Calculated properties

We ran WC on Pt5Sn2 (P4/mmm) and found that its calculated bandgap is 0.00 eV.
We ran vdW-DF2 on FeRuN4 (P2_12_12) and found that its calculated bandgap is 0.00 eV.